Calculated properties

1. Ta2TiSb [P42/mmc, tetragonal], Hf_Ti, 1 in 8: r²SCAN substitution energy 0.19 eV
2. orthorhombic Cr2B, (0 1 0) surface plane, 5.5 Å film: r²SCAN density of states within about 0.2 eV of the Fermi level 0.818 states/eV per atom
3. Sr3Sn4Sb [I4/mcm], K substituting for Sr (11-fold site), 1 in 12: r²SCAN density of states within about 0.4 eV of the Fermi level 0.498 states/eV per atom
4. In2AgAu6 [P42/mnm, tetragonal], (1 0 0) surface plane, 8.9 Å film: PET-OMAD-S (machine-learned potential) surface energy 1.01 J/m2
5. Zn2SeTe [P3m1, trigonal], Br_Te (site 4 of 4), 1 in 12: HSE06 (remark: doubtful) substitution energy 1.33 eV
6. Ni5PdFe6 [Cmmm, orthorhombic]: EAM (force field) bulk modulus 139 GPa
7. AgY2Mg [P4/mmm, tetragonal]: HSE06 computed band gap 0.00 eV
8. SrBa [P-3m1, trigonal], (10-10) surface plane, 3.7 Å film: WC (remark: doubtful) density of states within about 0.2 eV of the Fermi level 2.529 states/eV per atom